Calculated properties

According to MS-B86bl, Ru3Ir [Pmmn] has a formation energy of -0.1 eV/atom. According to PBEsol, the (100) surface of Fe3Co2Pt4 [C2/m] (7.9 Å film) has a surface energy of 2.4 J/m2. According to HSE06, ZrMoN [P4/nmm, No. 129] has a calculated band gap of 0.0 eV. At the r2SCAN level, Mg3ZnO4 [C2/c, No. 15] shows a lattice constant a of 10.33 Å, a lattice constant b of 5.969 Å and a lattice constant c of 5.173 Å.